DFT results

Hf3Sc3Rh4In6 (Amm2) by OFR2 (remark: doubtful: it includes the strain energy of another functional's geometry) => energy relative to the composition-weighted average of Hf3Rh2In3 and Sc3Rh2In3 in their P-62m forms -2.691 meV atom⁻¹